First-principles data

gas-phase conversion of Al(CH3)2I to Al(CH3)I2 via protonolysis by HI with release of CH4 by transition-state theory with Eckart tunneling on PW6B95-D3(BJ)//ωB97X-D3(BJ) (remark: the same calculation in ωB97M-V missed its lab check on rates) => log10 of the high-pressure-limit rate constant (cm³ molecule⁻¹ s⁻¹) at 100 °C -15.0, log10 of the high-pressure-limit rate constant (cm³ molecule⁻¹ s⁻¹) at 200 °C -14.6, log10 of the high-pressure-limit rate constant (cm³ molecule⁻¹ s⁻¹) at 300 °C -14.3, log10 of the high-pressure-limit rate constant (cm³ molecule⁻¹ s⁻¹) at 400 °C -14.1
reaction RhCl(CO)* → RhCl* + CO* on Si-terminated MnP-type RhSi(011) (axes b < a < c) precovered with 3.8 Cl per nm², lateral cell area: 1.58 nm² by RPBE//rev-vdW-DF2 (remark: this method puts whole depositions too far uphill) => surface reaction energy ΔE, each adsorbate in its own cell 0.38 eV
amorphous form of In2O3, O atom (bonded to 4 In; 3.54 Å from the defect) at an O vacancy (charge 0; the missing O was bonded to 3 In; nearest metals In at 1.9 Å, In at 2.0 Å, In at 2.3 Å, In at 2.5 Å and In at 3.4 Å) by HSE06 on r²SCAN geometries (remark: such values missed their lab check; a learned potential made the glass; it may ionize in a larger cell; includes a lasting rearrangement of the glass) => ¹⁷O quadrupolar coupling constant C_Q 2.64 MHz
wurtzite aluminum nitride (#186), Al-site Zn neighboring an Al vacancy (Zn_Al–V_Al), spin magnetic moments of 2 and 3 μB in charge states 0 and -1, respectively by DD-r²SCAN (remark: the spin is unsure; may be a broken-symmetry spin state) => ΔQ in the one-dimensional configuration coordinate diagram (0/-1) 1.21 amu^½ Å, largest shift in atomic position between the relaxed 0 and -1 charge states 0.15 angstrom
oxidation of the Ge–Si bond in the SiGe cluster model GeH2(SiH3)-SiH3 by H2O2 in aqueous solution, 1 additional explicit water molecule(s), etchant 1 mol/L, stepwise oxidation by B3LYP-D4/C-PCM (remark: this method missed its lab check; ωB97M-V's barriers for Ge and SiGe are far above those from measured etch rates) => free-energy increase ΔG at 25 °C between the two states identified by ωB97M-V as setting the barrier 148.0 kJ mol⁻¹
θ-alumina, O-site F neighboring an O vacancy (F_O–V_O), charge 0, spin 1/2, on the O site with 3 Al at a mean 1.83 Å and the O site with 3 Al at a mean 1.79 Å, about C1 symmetry, nucleus: F with 3 Al at 1.92 to 2.14 Å, part of the defect, 2.14 Å from the atom with the most spin by DD-PBE0 on HSE06 geometries => ¹⁹F isotropic hfc constant 312 MHz, anisotropic hf coupling A_aniso of ¹⁹F (A∥ = A_iso + 2A_aniso) 22.5 MHz, Voronoi spin population of the atom 0.035 electrons
V_O–2F complex near the Al2O3/As-terminated GaAs(001) interface, 1.8 Å inside the amorphous Al2O3 layer from interface 1, the top As-terminated (001) GaAs face by r2SCAN (remark: one site in one model; shallow levels aren't counted) => stable charge state across the GaAs band gap 0.00 e
rutile SnO2(110), hydroxylated with 4.7 terminal OH/nm² and 4.7 bridging OH/nm², reaction O-H* + In(acac)3 → O-In(acac)2* + Hacac (first ligand exchange), lateral cell area of 1.29 nm² by transition-state theory on rev-vdW-DF2//r²SCAN+rVV10 (remark: r2SCAN+rVV10 missed its lab check on barriers; crowded by its periodic images; sensitive to the slab's thickness; the products lie above the transition state; the saddle may be that of another motion) => log10[k(100 °C)/s⁻¹], starting from the adsorbed state 10.1, log10[k(200 °C)/s⁻¹], starting from the adsorbed state 10.7, log10[k(300 °C)/s⁻¹], starting from the adsorbed state 11.1, log10[k(400 °C)/s⁻¹], starting from the adsorbed state 11.3
otherwise clean Si0.5Ge0.5(001)-2×1 with its in-plane lattice constant fixed to that of Si (strain −2.0%), reaction GaCH3* → Ga* + CH3* (decomposition of an adsorbed fragment; the group's CH3 moves to a surface Ge atom that is two bonds from its site) bridging the two atoms of one dimer (Si and Si), lateral cell area of 2.36 nm² by transition-state theory on HSE06-D3(BJ)//r²SCAN+rVV10 (remark: r2SCAN+rVV10 missed its lab check on barriers; one random arrangement of the alloy; the surface rearranged as it relaxed) => log10 of the rate constant in s⁻¹ from the start of the path at 400 °C 4.7, log10 of the rate constant in s⁻¹ from the start of the path at 600 °C 6.5, log10 of the rate constant in s⁻¹ from the start of the path at 800 °C 7.6, log10 of the rate constant in s⁻¹ from the start of the path at 1000 °C 8.4
free-standing (110) film of 10 cation layers cut from zinc blende (F-43m) GaN, orientation referred to a 4.5 Å × 4.5 Å × 4.5 Å cell, 2×2 periodic cell, after adsorption of 3 H2O per 57 Å² on each face by r²SCAN on r²SCAN+rVV10 geometries (remark: not checked against measurements) => total energy referenced to the bulk P63mc wurtzite crystal and isolated H2O molecules (T = 0 K) 6.9 meV per cation, parent bulk energy referenced to wurtzite (P63mc) 13.8 meV per cation
alpha-quartz silica (#154), Si-site Hf neighboring Si-site Zr (Hf_Si–Zr_Si), charge +1, spin 1/2, about C1 symmetry, nucleus: Zr with 6 O at 1.90 to 2.82 Å, part of the defect, 2.19 Å from the atom with the most spin by PBEsol on HSE06 geometries (remark: the isotropic part lacks core polarization) => Zr-91 spin-dipolar hyperfine constant A_dip (A∥ = A_iso + 2A_dip) -0.17 MHz
Hf0.75Zr0.25O2:Ga (Pca2₁, 12.5% cation-site substitution, 3.12% of O sites vacant for charge balance), 0 GPa, Hf21Zr7Ga4O62 quasirandom supercell, single configuration, single domain, 1-axis on the long axis, 3-axis on the polarization vector as defined from cubic fluorite by r2SCAN (remark: not checked against measurements; the polar phase is strongly distorted) => elastic tensor component C44 71 GPa, elastic tensor component C55 52 GPa, elastic tensor component C66 82 GPa
Pmc21 MgZnO2 doped with 1.3×10^21 cm^-3 Ce on Zn sites (6.25% substitution), ordered alloy, neutral dopants in a periodic supercell, undoped r2SCAN lattice parameters, without SOC by TASK on r²SCAN geometries (remark: not checked against measurements) => EF − EC (undoped host with the same number of electrons in jellium) 1.032 eV
amorphous Ga-Zn oxide (Ga:Zn = 5:1), 60 Ga atoms, defect-free, quenched sample 4 by r2SCAN (remark: not checked against measurements; a learned potential made the glass) => atom-to-atom spread (1σ) of the initial-state Ga 1s shift 0.23 eV, min. Ga 1s ΔEB (initial state, vs. mean) -0.57 eV, most positive initial-state Ga 1s chemical shift from the average binding energy of these gallium atoms 0.66 eV
reaction Al(N(CH3)2)2(CH3O)* → Al(N(CH3)2)2* + CH3O* on Al-terminated D023-ZrAl3(110) by rev-vdW-DF2 (remark: this method puts whole depositions too far uphill) => surface reaction energy ΔE, each adsorbate in its own cell 0.12 eV
attack of water on silicon (modeled by the Si(SiH3)2(OH)-H cluster), aided by H3PO4(aq), with rupture of the Si–H bond, 3 extra explicit H2O, [etchant] = 1 M, associative pathway by ωB97M-V/C-PCM//B3LYP-D4 (remark: this method missed its lab check; the change with temperature is unreliable) => common logarithm of the transition-state theory (TST) rate per bond per second in 1 molar etchant at 80 °C -5.6, common logarithm of the transition-state theory (TST) rate per bond per second in 1 molar etchant at 160 °C -4.2
reaction Hf(CH3O)(MeCp)2(CH3)* + H* → Hf(MeCp)2(CH3)* + CH3OH* on Hf/N-terminated HfN(100) by rev-vdW-DF2 (remark: this method puts whole depositions too far uphill) => surface reaction energy ΔE, each adsorbate in its own cell 1.60 eV
adsorbed AlI3 on Al-terminated NiAl(100) by RPBE//rev-vdW-DF2 (remark: the same calculation in rev-vdW-DF2 missed its lab check; some starts fell apart, so it may be short-lived) => energy of adsorption (negative = exothermic) -1.82 eV, formation energy relative to Al(s), HI(g) and H2(g) -4.50 eV
dissociation of adsorbed SiH(CH3)3 into adsorbed Si(CH3)3 and H on Cl-precovered Ir(111) (7.8 Cl atoms per nm²), lateral cell area: 1.03 nm² by harmonic transition-state theory on RPBE//rev-vdW-DF2 (remark: the search may have missed a lower arrangement of the layer; any barrier to entering the layer is left out; may be too fast, as any rise to the separated fragments isn't counted) => decadic logarithm of the reactive sticking coefficient at 300 °C in the absence of blocking by the layer -21.3
4-cation-layer (10-10) free-standing slab of La2O3 in the hexagonal P-3m1 phase, orientation referred to a 3.9 Å × 3.9 Å × 6.1 Å cell, 2×1 periodic cell, after adsorption of 2 HF per 48 Å² on each face by r²SCAN+rVV10 (remark: not checked against measurements) => interlayer relaxation between cation layers 1 and 2 relative to the bulk (numbered from the surface, averaged over both faces) -1.4 %, interlayer relaxation between cation layers 2 and 3 relative to the bulk (numbered from the surface, averaged over both faces) 0.9 %
hafnium disilicide (HfSi2) (#63), C49 structure, axes c < a < b, in shear on (100) along [001], other stresses relaxed by RPBE (remark: past the first instability in r2SCAN) => shear stress (true) at 14% applied shear strain 13.3 GPa, shear stress (true) at 17.5% applied shear strain 14.8 GPa, shear stress (true) at 21% applied shear strain 15.6 GPa, shear stress (true) at 24.5% applied shear strain 15.7 GPa, shear stress (true) at 28% applied shear strain 15.2 GPa
the reaction N(CH3)2* → CH3NCH2* + H* on Al-terminated Al3Ti(110) precovered with 11.4 C per nm², 1.4 nm² cell by harmonic transition-state theory on r²SCAN+rVV10//rev-vdW-DF2 (remark: the same calculation in rev-vdW-DF2 missed its lab check on clean surfaces' barriers; the surface itself rearranges; the barrier may be too high, as the path starts above the reactants' lowest state; may include a further rebuilding of the surface) => log10 of the reverse rate constant in s⁻¹ at 300 °C, per site at unit coverages 5.0
amorphous oxide of In and Ga in the atomic ratio 1:1, In atom (with a share of the trapped electrons; neighbours O at 2.13 and 2.21 Å; nearest metal Ga at 3.15 Å; 2.82 Å from the defect) at interstitial H (charge -1; as a hydroxyl; nearest metals Ga at 2.4 Å, In at 2.7 Å, In at 2.8 Å, Ga at 3.0 Å and Ga at 3.1 Å) by r²SCAN ΔSCF (remark: not checked against measurements; a learned potential made the glass; it may ionize in a larger cell; metals trap two of the electrons, and in HSE06 such forms are almost never as stable as charge +1; without the cell's charged background, about 0.2 eV higher per unit of positive charge) => In 3d core-level binding energy shift relative to the In average in the defect-free film -0.88 eV
amorphous oxide of In and Ga in the atomic ratio 1:5, O atom (neighbours Ga at 1.86 Å (which has 5 O), Ga at 1.87 Å (4 O), Ga at 1.90 Å (5 O); 3.82 Å from the defect) at an O vacancy (charge 0; the missing O was bonded to 3 Ga; nearest metals Ga at 1.5 Å, Ga at 1.8 Å, Ga at 2.1 Å, Ga at 3.2 Å and Ga at 3.5 Å), 1 eV broadening, energies calibrated against the measured ZnO peak by r²SCAN with half a core hole (remark: not checked against measurements; a learned potential made the glass) => cross section at the 1st of 4 maxima in the O K-edge NEXAFS spectrum 0.97 Mb, X-ray absorption cross-section σ at the 2nd of 4 O K-edge peaks 1.12 Mb, O K-edge absorption cross section at the 3rd of 4 peaks 1.24 Mb, absolute height of the 4th of 4 oxygen K-edge XAS peaks 0.39 Mb
Zr in place of one Ru atom 4.2 Å below the Al/Ru-terminated RuAl(110) surface by BEEF-vdW on rescaled rev-vdW-DF2 geometries (remark: the same calculation in rev-vdW-DF2 missed its lab check on pure metals) => substitution energy of Zr for Ru relative to bulk Zr and bulk Ru 0.35 eV
cleavage of SiH3N(CH3)2* into SiH2N(CH3)2* + H* on a CoSi2(111) slab terminated by Si and pre-covered by 3.6 N(CH3)2 per nm², lateral cell area: 1.12 nm² by optB88-vdW//rev-vdW-DF2 (remark: the same calculation in rev-vdW-DF2 missed its lab check on clean surfaces' barriers) => Ea from the adsorbed reactant 0.78 eV, ETS − E(gas-phase reactant) 0.18 eV
H_fcc/Ru(0001) at θ_H = 1, C atom (in a molecule with no bond to the surface; bonded to H and 2 C; one of 5 alike) of intact adsorbed PhSH, surface concentration Γ = 0.99 nm⁻² by r²SCAN on r²SCAN+rVV10 geometries => Bader charge on C in the ground state -0.07 e, peak-to-peak variation of the initial-state carbon 1s shift among like atoms 0.20 eV
amorphous In-Ga-Zn oxide (In:Ga:Zn = 2:1:3), O atom (bonded to 3 In and 1 Ga; 3.82 Å from the defect) at interstitial H (charge -1; as H on metal; nearest metals In at 1.8 Å, Ga at 1.9 Å, Zn at 2.5 Å, Zn at 3.2 Å and In at 3.3 Å) by HSE06 on r²SCAN geometries (remark: such values missed their lab check; a learned potential made the glass; usually not the lowest form at this charge; includes a lasting rearrangement of the glass) => ¹⁷O quadrupolar coupling constant C_Q 2.68 MHz
one Nb atom adsorbed on a monolayer of h-BN by HSE06//r²SCAN+rVV10 (remark: the same calculation in r2SCAN+rVV10 missed its lab check on barriers) => hopping barrier along the easiest diffusion direction 0.364 eV
Al(111) (clean surface), C atom (bonded to H, O and 2 C) of intact adsorbed iPrOH, surface concentration Γ = 0.91 nm⁻² by r²SCAN on r²SCAN+rVV10 geometries => Bader charge on C in the ground state 0.41 e
Fe at the Cu(111)/TaN(0001) coincidence interface with Ta-terminated WC-type TaN, substituting for Cu 1.1 Å from the interface plane, one solute atom per 0.66 nm², matched at 4:3 surface cells, rotated by 30°, TaN strained by -0.6% and -0.6% by r2SCAN (remark: not checked against measurements; an idealized interface, with no sites tried inside the TaN) => solute binding energy relative to a substitutional site in bulk Cu, negative if bound -0.28 eV
HZO (HfZrO4) (#7), Hf-site Ta (Ta_Hf), spin magnetic moments of 1 and 2 μB in charge states 0 and -1, respectively by HISS (remark: such values missed their lab check) => vertical absorption energy for exciting an electron from the defect at charge -1 to the conduction band 1.69 eV